Calculated properties

When a (001) slab of tetragonal ordered Mg$_{0.4}$Cd$_{0.2}$Zn$_{0.4}$Te (No. 119) (top layer a half layer of Zn, then Te and Cd, from the bulk band edges) is calculated with r2SCAN+rVV10, the electron affinity (EA) is 3.58 eV.
When a dilute Pd solute in Nb3Se4 (P63/m) is calculated with DFT-r2SCAN (remark: it replaces Se), the enthalpy of dissolution per solute atom at saturation is 1.24 eV and the volume change is -0.6 Å³ per solute atom.
When an isolated Si solute atom in cubic Ga$_{4}$Mn (No. 229) is calculated with DFT-r2SCAN (remark: it replaces Ga), the enthalpy of dissolution per solute atom at saturation is 0.47 eV and the volume change is -2.8 Å³ per solute atom.
We ran r2SCAN+rVV10 on the (011) surface of BiIn2S4 (Imma) (ending in In over 2 S) and found that its work function is 4.95 eV.